First-principles data

When tetragonal zirconium vanadium silicide ZrVSi (space group P4/nmm) is calculated with PBEsol, the shear modulus of elasticity is 57 GPa and the Young's modulus is 152 GPa.